First-principles data

Task: estimate the PBE+D3(BJ) result for Br₂Mg (space group R-3m, No. 166).
Answer: VRH shear modulus G 11.27 GPa, polycrystalline Young's modulus (Hill) 28.40 GPa, elastic modulus C11 60.72 GPa, elastic modulus C12 16.21 GPa and elastic modulus C13 6.52 GPa

Task: estimate the PBEsol result for HfO₉Pb₃SnZr (space group Pm, No. 6) ([100] axis strained uniaxially by +1%).
Answer: theoretical smallest direct gap 2.862 eV

Task: estimate the PBE+D3(BJ) result for S₄VW (space group P-6m2, No. 187).
Answer: atomic volume 16.9 Å3/atom

Task: estimate the PET-OMat-S (machine-learned potential) result for GePd₂ (space group Pnma, No. 62).
Answer: enthalpy of formation -0.52 eV per atom